Computed values

Task: estimate the transition-state theory on optB88-vdW//r2SCAN+rVV10 (no better than guessing on published processes) result for the initial uptake of tetrakis(dimethylamido)molybdenum with no inhibitor on clean (001) surface of C54-phase TiSi2 compared with an amorphous SiO2 surface bearing 4.1 OH/nm² (under 10 Pa of precursor) (remark: r2SCAN+rVV10 missed its lab check on sticking probabilities; first steps on ideal surfaces, not a film's selectivity; one patch of a glass that a learned potential made; the slab has a lower form; this approach missed its lab check on selectivity; uptake on SiO2 may be too high; uptake on TiSi2(001) may be too high).
Answer: log10 of the uptake rate on TiSi2(001) over that on SiO2 (150 °C) 0.0, log10 of the uptake rate on TiSi2(001) over that on SiO2 (250 °C) 0.0 and log10 of the uptake rate on TiSi2(001) over that on SiO2 (350 °C) 0.0